- As4GaIn4N (space group No. 44): TASK N(E) within ~0.4 eV of EF 0.034 states/eV per atom
- CoPdSc2 (space group No. 123): MACE-MPA-0 (machine-learned potential) ΔEf -0.6 eV per atom
- NbNiRuW (space group No. 2): DFT-r2SCAN length of lattice vector a 3.853 angstrom, b 3.922 angstrom, unit cell dimension c 3.796 angstrom, ρ_calc 12.64 g/cm^3, average nearest-neighbor distance 2.704 angstrom, average distance from Nb to its 12 nearest neighbors 2.728 angstrom
- Ag4H5Li (space group No. 87): DFT-HSE06 (remark: doubtful) computed bandgap energy 0.3 eV
- AgCuMgSnTe4 (space group No. 82), +2% uniaxial strain along [001]: DFT (LDA) volume 31 Å3/atom
- ordered Ge0.5Si0.5O2 (space group No. 47): DFT-PBEsol lowest zone-center optical phonon frequency (negative if imaginary) 158.9 cm^-1, mean κ_lat (T = 300 K) 36.05 W/(m K), lattice thermal conductivity (κxx + κyy + κzz)/3 at room temperature with one isotope per element 37.63 W/(m K)
- PbSe2Te2Zn3 (space group No. 38), on the lattice of PbCd3Se2Te2: DD-RSH-CAM computed Eg (direct) 2.040 eV
- 2H-tantalum disulfide: HSEsol N(E) within ~0.2 eV of EF 0.626 states/eV per atom
- ordered CuIn0.5Ga0.5SeTe (space group No. 5), +3% biaxial strain in the (001) plane: DFT-r2SCAN lowest zone-center optical phonon frequency (negative if imaginary) 51.52 cm^-1
- In2Mg3Pd4 (space group No. 164): DFT-HSE06 (remark: doubtful: it includes the strain energy of another functional's geometry) ΔEf -0.8 eV per atom
- Al4AsSbBi2 (space group P2/m): rev-vdW-DF2 (remark: doubtful: it includes the strain energy of another functional's geometry) ΔEf 0.0 eV per atom
- H6Li2O6Pt (space group No. 147), -1.5% biaxial strain in the (0001) plane: MACE-MPA-0+D3(BJ) (machine-learned potential) volume 7 Å3/atom
- NiCuAl2 (space group R3m): PET-OMat-S (machine-learned potential) K0 119 GPa
- Ba2CoAuN (space group P4/mmm): optB88-vdW volume 23 Å3/atom
- Ge2LaNbO6 (space group No. 146): vdW-DF2 (remark: doubtful: it relaxed to a cell whose proportions differ from the given one's by over 8%) mh* (harmonic average over directions) 1.861 mₑ
- In2GaAlN4 (space group R3m): DFT-PBEsol volume 13 Å3/atom
- CaSrSb (space group I4/mmm): DFT-r2SCAN volume 35 Å3/atom
- HfTaCu (space group I4mm): DFT-r2SCAN N(E) within ~0.2 eV of EF 0.960 states/eV per atom, mean Fermi velocity ⟨vF⟩ 3.430 10⁵ m/s, ħω_p (directional average) 4.669 eV, free-carrier plasma energy in the ab plane 4.819 eV, intraband plasma frequency ωp (E ∥ c) 4.352 eV, ⟨ρλ⟩ (orientational average) 9.188 10⁻¹⁶ Ω m²
- TiNi2P2 (space group I4/mmm): SCAN N(E) within ~0.2 eV of EF 0.340 states/eV per atom
- Al2Tl2SSe3 (space group P3m1), -2% biaxial strain in the (0001) plane: PET-OMat-S (machine-learned potential) total energy per atom referenced to zero strain 6.148 meV/atom, average in-plane stress (σxx + σyy)/2 (tensile > 0) -2.106 GPa
- Al8AuPt3 (space group No. 221): EAM (force field) volume 18 Å3/atom
- Pb2S2SnTe (space group No. 164), at 4 GPa: DFT-r2SCAN (remark: without LO-TO splitting) highest Γ-point phonon frequency 234 cm^-1
- MoSe2TaTe2 (space group No. 156), -1.6% biaxial strain in the (0001) plane: r2SCAN+rVV10 lowest zone-center optical phonon frequency (negative if imaginary) 20.65 cm^-1
- BaLa3Zn2 (space group P4mm): DFT-PBEsol (remark: doubtful) N(E) within ~0.2 eV of EF 0.996 states/eV per atom